amorphous In-Ga-Zn oxide (In:Ga:Zn = 3:2:1), O atom (neighbours Zn at 2.01 Å (which has 5 O), In at 2.11 Å (5 O), In at 2.17 Å (6 O), In at 2.26 Å (6 O)), defect-free, quenched sample 6, 1 eV broadening, energy scale calibrated to ZnO's measured peak; r2SCAN with half a core hole (remark: such values missed their lab check; a learned potential made the glass); E_onset (O K-edge, σ = 0.25 Mb): 531.36 eV; normalized first moment of the O K-edge XAS spectrum over 528–548 eV: 538.84 eV; energy position of peak 1 of 3 in the O K-edge X-ray absorption near-edge structure: 533.0 eV; O K-edge absorption peak energy (2nd of 3 peaks): 538.8 eV; position of the 3rd of 3 oxygen K-edge X-ray absorption peaks: 544.2 eV